DFT results

- Ba2SnBi2 (P4/mbm, #127): r2SCAN mean density of states in a window of roughly ±0.4 eV centred on EF 0.448 states/eV per atom
- Co2PtCu2 (Immm, #71), (110) slab, 4.2 Å film: optPBE-vdW theoretical band gap 0.00 eV
- NbSn4S8Se2 (P-3m1, #164), point defect Bi_Se, 1 in 6: rVV10 (remark: doubtful: the cells may differ in a second way, such as a distortion that only some of them made, so their differences needn't come from the stated change) substitution energy E_sub 0.37 eV
- Co2Cu2Al (R-3m, #166), (10-11) slab, 8.8 Å film: HSEsol (remark: doubtful: it includes the strain energy of another functional's geometry) surface formation energy -0.34 J m⁻²
- Ru4RhAl5, slab model of the (110) surface, about 9 Å thick ({310} on the underlying cubic axes), with In for the outermost Al: rev-vdW-DF2 theoretical band gap 0.00 eV
- La7Pt2Te2 (Imm2, #44), point defect Zr_La (3-fold site), 1 in 21: r2SCAN+SOC mean density of states in a window of roughly ±0.4 eV centred on EF 0.990 states/eV per atom
- Zn2Si3O8 (C2/m, #12), point defect Ga_Zn, 1 in 6: r2SCAN+D3(BJ)-ATM substitution energy E_sub 1.85 eV
- Bi2SbTe (R-3m), (10-10) surface, 8.0 Å film: optB86b-vdW (remark: doubtful: it includes the strain energy of another functional's geometry) surface formation energy 0.47 J m⁻²